LAK on r²SCAN geometries run on amorphous InGaZnO4 (cooled at 3 K/ps), In atom (bonded to 5 O; 3.90 Å from the defect) at an O vacancy holding two H (charge 0; as two H on metals; the missing O was bonded to 1 In, 1 Ga and 2 Zn; nearest metals Ga at 1.9 Å, Zn at 2.2 Å, In at 2.4 Å, Zn at 2.5 Å and Ga at 3.5 Å) (remark: such values missed their lab check, which had only other elements; a learned potential made the glass) finished: quadrupole coupling constant C_Q of ¹¹⁵In = -219 MHz